Simulation summary

Calculations on hexagonal Pt6WCr (P-6m2) with MACE-MPA-0 (machine-learned potential) (remark: without LO-TO splitting) yield a highest-frequency Γ mode without LO–TO splitting of 180 cm⁻¹.
Calculations on monoclinic Ge5C7 (Cm) (-3.6% biaxial strain in the (001) plane, other dimensions held) with r²SCAN yield a mean NN distance of 1.740 angstrom, a minimum distance from C to its nearest neighbors of 1.547 angstrom and a longest center-to-vertex distance in the C coordination polyhedron of 1.943 angstrom.